EuRu2Ge2 (I4/mmm): theory against experiment

Debye temperature. Calculations give 324 K with r2SCAN meta-GGA. In the lab it is 180 K (in the basal plane, from anisotropic recoil-free fraction, Eu-151 Moessbauer) and 450 K (along c, from anisotropic recoil-free fraction, Eu-151 Moessbauer).

Lattice constant c. Calculations give 10.16 Å with GGA-PBE. Experiment gives 10.204 Å (CeAl2Ga2 type).

Lattice constant a. Calculations give 4.296 Å with GGA-PBE. Measurements give 4.276 Å (CeAl2Ga2 type).